With one-shot HSE06 on r²SCAN+rVV10 orbitals and geometries, we obtain for a freestanding Hf₀.₅Zr₀.₅O₂ membrane with (001) faces and 6 cation layers, derived from the monoclinic P21/c polymorph (Hf and Zr in alternate planes, 2×1 cell, bare, doped with 1 La for Hf and 1 interstitial H per 53 Å² cell, dopants in the outermost cation layer at the face with the lower vacuum level before doping) (remark: not checked against measurements; the k-mesh can miss a band edge) a vacuum level minus VBM at the face whose vacuum level was higher before doping of 8.85 eV, a vacuum level minus VBM at the face whose vacuum level was lower before doping of 7.83 eV, an electron affinity at the face with the higher vacuum level before doping of 3.27 eV, an electron affinity of the surface that had the lower vacuum level before doping of 2.25 eV and a theoretical bandgap energy (counting any surface states) of 5.6 eV. With binary-encounter-Bethe (BEB) theory on G0W0 levels//ωB97X-D3(BJ), we obtain for gaseous SnMe3(acac) (name: (acetylacetonato)trimethyltin) (remark: not checked against measurements) an electron-impact ionisation rate coefficient for Maxwellian electrons at kT = 2 eV of 8.2e-16 m³/s, an electron-impact ionisation rate coefficient for Maxwellian electrons at kT = 3 eV of 6.3e-15 m³/s, an electron-impact ionisation rate coefficient for Maxwellian electrons at kT = 5 eV of 4e-14 m³/s and an electron-impact ionisation rate coefficient for Maxwellian electrons at kT = 10 eV of 2.1e-13 m³/s. Calculations on Ti(0001) with adsorbed ClF₃ and no other surface species or termination layer (coverage 0.84 per nm², reacted: split into Cl (on Ti) and 3 × F (on Ti), 3 Cl-F bonds opened) with rev-vdW-DF2 (remark: the program warned about an electronic state) yield a shortest interfacial Cl-Ti bond, adsorbate Cl to substrate Ti of 2.47 Å. Calculations on interstitial O near the interface of monoclinic ZrO2(001) on amorphous SiO2 (2.4 Å into the monoclinic ZrO2 from interface 1, bonded to 1 O at charge +2, bonded to 1 Si + 1 Zr at charge -2) with hybrid DFT (HSE06) (remark: one site in one model; a metastable level; the defect moves or rebonds away from this site; this method missed its lab check) yield a thermodynamic transition level ε(+1/0) referenced to the valence band maximum of monoclinic ZrO₂ of 1.07 eV, a (+1/0) trap depth below the conduction band of monoclinic ZrO₂ (EC − ET) of 4.14 eV, a thermodynamic transition level ε(+1/0) relative to the valence band maximum of amorphous SiO₂ of 1.60 eV, a thermodynamic transition level (+1/0), energy below the conduction band minimum of amorphous SiO₂ of 5.87 eV, a thermodynamic transition level ε(0/-1) referenced to the valence band maximum of monoclinic ZrO₂ of 2.49 eV and a (0/-1) trap depth below the conduction band of monoclinic ZrO₂ (EC − ET) of 2.72 eV.